Computed values

crystal  system  functional  remark  result
α-cristobalite SiO$_{2}$(101) with a single-silanol density of 4.9 nm⁻²  reaction O-Ta(NMe2)3(OH)* + H2O → O-Ta(NMe2)2(OH)2* + HNMe2 (co-reactant's ligand exchange; following O-H* + Ta(NMe2)5 → O-Ta(NMe2)4* + HNMe2 and then O-Ta(NMe2)4* + H2O → O-Ta(NMe2)3(OH)* + HNMe2; the grafted Ta is bonded to one O of the surface), slab area 1.63 nm² per cell  r²SCAN+rVV10  not checked against measurements  adsorption energy before reaction (negative if bound) -1.10 eV; reaction energy (from the separated reactants to the separated products) -0.59 eV; reaction energy (from the separated reactants to the adsorbed products, before desorption) -1.68 eV; desorption energy of the gaseous product 1.08 eV
(100)-(2×1) Si$_{0.5}$Ge$_{0.5}$ with one Cl on each dimer atom  etch step (*Ge)2(*GeCl)SiCl + Cl(g) → (*Ge)2SiCl2 + *GeCl• (Cl• breaking the Si-Ge dimer bond, from the Si side), initial bond lengths at one Si site: Si–Cl 2.04 Å, Si–Ge 2.38, 2.39, 2.46 Å, cell area 1.22 nm²  r²SCAN+rVV10  not checked against measurements; one random arrangement of the alloy; without the halogen atom's spin-orbit coupling  adsorption energy before reaction (negative if bound) -0.26 eV; reaction energy (from the separated reactants to the product) -1.91 eV